With r2SCAN + T-matrix and Boltzmann transport, we obtain for the phosphorus interstitial in zinc-blende GeSi (ordered model, charge -1, no free-carrier scattering, 1e20 defects/cm³) (remark: this method missed its lab check on dopants that give free carriers; the real, disordered material conducts heat much less well) a mean phonon-defect scattering rate at 0.5 THz (force-constant perturbation only) of 0.21 ns⁻¹, a mean phonon-defect scattering rate at 1 THz (force-constant perturbation only) of 11 ns⁻¹, a mean phonon-defect scattering rate at 1.5 THz (force-constant perturbation only) of 140 ns⁻¹, a mean phonon-defect scattering rate at 2 THz (force-constant perturbation only) of 28 ns⁻¹, a mean phonon-defect scattering rate at 3 THz (force-constant perturbation only) of 92 ns⁻¹ and a mean phonon-defect scattering rate at 4 THz (force-constant perturbation only) of 78 ns⁻¹.
Calculations on a copper atom occupying a carbon lattice site in 3C-SiC (neutral, 3 unpaired electrons, 1e20 defects/cm³) with PBEsol (partly with r2SCAN force constants) + T-matrix and Boltzmann transport (remark: the same calculation in r2SCAN missed its lab check; leaves out scattering by the defect's spin or reorientation; from a small supercell, whose images affect the defect strongly) yield a mean phonon-defect scattering rate at 2 THz (force-constant perturbation only) of 0.33 ns⁻¹, a mean phonon-defect scattering rate at 3 THz (force-constant perturbation only) of 2.1 ns⁻¹, a mean phonon-defect scattering rate at 4 THz (force-constant perturbation only) of 12 ns⁻¹, a mean phonon-defect scattering rate at 6 THz (force-constant perturbation only) of 210 ns⁻¹, a mean phonon-defect scattering rate at 8 THz (force-constant perturbation only) of 140 ns⁻¹ and a mean phonon-defect scattering rate at 12 THz (force-constant perturbation only) of 110 ns⁻¹.